Simulation summary

Task: estimate the WC result for a substitutional Na impurity at the Zr site (Na_{Zr}) (17-fold site) in Zr5CSb3 in P63/mcm (1 out of 20) (remark: doubtful: it includes the strain energy of another functional's geometry).
Answer: ΔE_sub 1.99 eV

Q: What does DFT-LDA give for a substitutional In impurity at the Pt site (In_{Pt}) in fluorite-type platinum dialuminide in Fm-3m (1 out of 16) (remark: doubtful: it includes the strain energy of another functional's geometry)?
A: The ΔE_sub is 2.89 eV.

Q: What does MACE-MPA-0 (machine-learned potential) give for a substitutional Sb impurity at the Sn site (Sb_{Sn}) (4-fold site) in ordered SnGe0.5Si1.5N4 in R3m (1 out of 4)?
A: The ΔE_sub is 2.15 eV.

Task: estimate the DFT (PBEsol) result for a substitutional Li atom (Li_{V}) in body-centered cubic vanadium (1 out of 32).
Answer: ΔE_sub 1.69 eV

Q: What does vdW-DF-cx give for a substitutional F impurity at the O site (F_{O}) (6-fold site) in tetragonal strontium titanate (1 out of 24) (remark: doubtful: it includes the strain energy of another functional's geometry)?
A: The ΔE_sub is -0.42 eV.

Task: estimate the PET-MAD-S 1.6 (machine-learned potential) result for a substitutional Ag impurity at the Mo site (Ag_{Mo}) in Mo2C (dimolybdenum carbide) in P-31m (1 out of 18).
Answer: ΔE_sub 2.97 eV

Task: estimate the DFT (PBEsol) result for a substitutional As impurity at the Si site (As_{Si}) (next to 2 Co and 2 Ni) in Co3NiSi8 in P4/mmm (1 out of 32).
Answer: ΔE_sub 0.95 eV

Task: estimate the rMS-RPBEl result for a substitutional Te impurity at the Se site (Te_{Se}) in a sheet of Th2S2SeH2 (1 out of 4) (remark: doubtful: it includes the strain energy of another functional's geometry).
Answer: ΔE_sub 0.85 eV